Crystal & Space group & Method & Result \\
\hline
hexagonal YRh$_3$ & P6$_3$/mmc, no. 194 & DFT (r2SCAN) & average Bader charge of Y 1.74 e; average Bader charge of Rh -0.58 e \\
La5FeRe3O16 & P-1 & r2SCAN+U & valence band edge splitting ΔE$_v$ between spin channels 0.27 eV; energy of the other spin channel's band edge above the conduction band minimum 0.05 eV \\